[PET-OMat-S (machine-learned potential)] Sb4Te3 [R-3m], Y substituting for Sb (6-fold site), 1 in 16: substitutional energy = -3.0 eV
[HSE] Al2 Ta1 [Pnma, #62]: density of electronic states g(E) within roughly 0.4 eV on either side of the Fermi level = 0.317 states/eV per atom
[r²SCAN] Br2 Ta1 Te2 [C2/m, #12], (010) surface, thickness t = 12.5 Å: density of electronic states g(E) within roughly 0.2 eV on either side of the Fermi level = 0.362 states/eV per atom
[PBEsol+DMFT] FePd8 [I4/mmm], neutral Pd vacancy (next to 1 Fe and 11 Pd), 27-atom cell: highest long-lived on-site d-electron moment in the paramagnetic (PM) phase = 3.034 μ_B, instantaneous d-shell moment (maximum over sites) = 3.132 μ_B
[r²SCAN] ordered Zr0.75Ti0.25As [P3m1, #156]: density of electronic states g(E) within roughly 0.4 eV on either side of the Fermi level = 0.399 states/eV per atom
[HSEsol+SOC] In1 Nb5 [P4/mmm, #123]: density of electronic states g(E) within roughly 0.2 eV on either side of the Fermi level = 0.633 states/eV per atom
[LAK] Br1 Cs2 N3 [P4/mbm, #127], (100) surface, thickness t = 12.5 Å: E_vac − E_CBM = 0.9 eV
[HSE] FeIr3 [No. 123], Bi incorporated on the Ir sublattice (site 2 of 2), 1 in 24: density of electronic states g(E) within roughly 0.4 eV on either side of the Fermi level = 0.627 states/eV per atom, electron spin polarization in an energy window around EF = -2.33 %, maximum spin magnetic moment on a single atom = 3.640 μ_B
[HSE] Au2 P1 Sr1 [I-4m2, #119], (100) surface, thickness t = 6.5 Å: calculated band-gap energy = 0.0 eV
[BLYP] IrNiSi [F-43m], (110) surface, 11.5 Å film: density of electronic states g(E) within roughly 0.2 eV on either side of the Fermi level = 0.574 states/eV per atom
[r²SCAN] Cu1 Ge1 Ta1 [Pnma, #62]: length of lattice vector a = 6.353 Å, b-axis lattice constant = 3.712 Å, c-axis length = 7.413 Å
[MACE-MPA-0 (machine-learned potential)] SnGeSi8 [P1], neutral Ge-on-Si antisite (site 6 of 8), 30-atom cell, from the pure elements: energy of formation = 0.0 eV
[HSE] Al2 Ga3 P4 Sb1 [Imm2, #44]: calculated minimum direct band gap = 1.511 eV
[GGA-PBEsol] Cr1 Ni2 Rh1 [P4/mmm, #123]: magnetic moment = 0.4 μB/atom
[HSE] Co1 Fe1 Ni3 [Cmcm, #63], (001) surface, thickness t = 5.2 Å: calculated band-gap energy = 0.0 eV
[OFR2] Ag3Te [P63/mmc]: density of electronic states g(E) within roughly 0.2 eV on either side of the Fermi level = 0.175 states/eV per atom